{"compound": "silver copper chloride Ag₃CuCl₄", "space_group": "I4̄2m", "system": "(100) biaxial strain, ε_∥ = +3.6%, ε_⊥ = 0", "method": "hybrid DFT (HSE06)", "lowest ω_opt(Γ) (< 0 if imaginary) [1/cm]": 34.02}
{"compound": "Cl1 I2 K1 Sn1", "space_group": "P2₁/m", "method": "r2SCAN+rVV10", "lowest ω_opt(Γ) (< 0 if imaginary) [1/cm]": 22.18}